Calculated properties

At the r2SCAN+rVV10 level, bis(tert-butylimido)bis(dimethylamido)molybdenum adsorbed on a full inhibitor layer of ethanol (bound by EtOH + OH* → C2H5O* + H2O; 5.4 per nm²), less one molecule per cell, on amorphous Al2O3 with 7.2 OH per nm² (1.11 nm² cell) (remark: not checked against measurements; crowded by its periodic images; one patch of a glass that a learned potential made; the slab has a lower form) shows a molecular adsorption energy (negative if bound) of -1.01 eV.